Computed values

Formula & Space group & Functional & Result & measured \\
\hline
Ir4TbB4 & P42/n & r²SCAN+rVV10 & spin polarization of the current (negative for minority spin) 0.00 %; √⟨v_F²⟩ 3.51 10⁵ m/s; lowest intraband plasma frequency over all polarization directions 1.67 eV; product of bulk resistivity and electron mean free path 30.2 10⁻¹⁶ Ω m²; resistivity–mean free path product along the most favorable axis 15.9 10⁻¹⁶ Ω m²; product of bulk resistivity and mean free path along the least favourable axis 54.8 10⁻¹⁶ Ω m² & - \\
CuLi2NaH4 & I-42m & HSE06 & theoretical band gap 3.21 eV & - \\
Ni4CaO8 & R-3m & r²SCAN+U & average volume per atom 11.9 Å³ per atom & - \\
Ta & P6/mmm & r²SCAN & volumetric mass density 16.11 g/cm^3; cohesive energy (E_coh) 7.84 eV per atom; electronic DOS g(E_F) 0.841 per eV per atom & Ta (Im-3m): density = 16.4 g/cm³ (near STP); Ta (bcc, Im-3m): cohesive energy = 8.1 eV per atom \\